Formula	System	Theory	Remark	Result
atomic H adsorbed on Ru(0001) precovered with 1.9 dmpd per nm²	1.59 nm² cell, dmpd: 2,4-dimethylpentadienyl	rev-vdW-DF2	this method missed its lab check on clean surfaces; the clean surface's cell may differ in width	adsorption energy difference from the bare surface (positive if weaker) 0.15 eV
NbSi₂(101̄2) slab with one Ni atom substituted at the Nb site 0.7 Å below its Si-terminated surface	-	r²SCAN+rVV10 on rescaled rev-vdW-DF2 geometries	the same calculation in rev-vdW-DF2 missed its lab check on pure metals	substitutional incorporation energy of Ni from its ferromagnetic elemental solid, with the displaced Nb placed in solid Nb 0.93 eV; energy of the impurity at this site relative to the same kind of site 4.1 Å deep (negative means more stable here) -1.74 eV
low-density a-InGaZnO₄ (ρ = 5.53 g/cm³)	Ga atom (neighbours O at 1.77, 1.86, 1.86 and 1.88 Å; nearest metal Ga at 3.02 Å), pristine, quenched model 7	LAK ΔSCF on r²SCAN geometries	not checked against measurements; a learned potential made the glass	Ga 2p core-level binding energy shift relative to the Ga average in the defect-free film -0.21 eV
(0001) surface of β-Si₃N₄ with 6.0 OH and 6.0 NH groups per square nanometre	reaction O-H* + MoCl5 → O-MoCl4* + HCl at a full inhibitor layer of (dimethylamino)trimethylsilane (bound by SiMe3(NMe2) + H* → SiC3H9* + C2H7N; 2.0 per nm²), less one molecule per cell,, 1.50 nm² supercell, gas pressure 10 Pa	transition-state theory on optB88-vdW//r²SCAN+rVV10	not checked against measurements; from a constrained structure, not a true saddle; the slab has a lower form; with estimated vibrations	log10 of the net rate per site in s⁻¹ at 250 °C, ignoring competing reactions 2.8; log10 of the net rate per site in s⁻¹ at 400 °C, ignoring competing reactions 2.6; log10 of the net rate per site in s⁻¹ at 550 °C, ignoring competing reactions 2.1
hexafluoroacetylacetone (enol) adsorbed on Si0.5Ge0.5(100)-(2×1), with one H on each dimer atom	coverage 0.82 per nm², reacted: C5H3O2F6 (with H from the surface, on Si)	rev-vdW-DF2//r²SCAN+rVV10	not checked against measurements; one random arrangement of the alloy; other products may be lower	reactive adsorption energy relative to the gas-phase molecule (negative = exothermic) -1.50 eV
pre-reactive complex for the protonolysis reaction InF₃ + HCOOH → In(HCOO)F₂ + HF in the gas phase	spin singlet	ωB97X-D3(BJ)	-	molar entropy at 298 K and 1 bar referenced to the isolated reactants -160.4 J/(mol K); Hirshfeld charge of the first reactant fragment -0.14 e
pristine RuAl (110) facet	Cl atom (in Cl3OW; bonded to W, and to Ru of the surface) of reacted WOCl4 (split into Cl3OW (on Al and Ru) and Cl (on Al and Ru)), θ = 1.00 nm⁻²	r²SCAN ΔSCF on r²SCAN+rVV10 geometries	its lab check passed, but had no case like this; other products may be lower	binding energy of the Cl 2p3/2 photoemission line (zero at the Fermi level, calibrated using one measured line) 199.11 eV
amorphous Al₂O₃ with 7.2 OH/nm²	reaction O-H* + HBpin → O-B(pin)* + H2 (HBpin = pinacolborane), slab cell with a surface area of 1.11 nm²	optB88-vdW//r²SCAN+rVV10	r2SCAN+rVV10 missed its lab check on barriers; a higher saddle may lie on the way; includes a surface proton's move; one patch of a glass that a learned potential made; other bonds change too; the slab has a lower form	transition-state energy relative to the adsorbed state 0.82 eV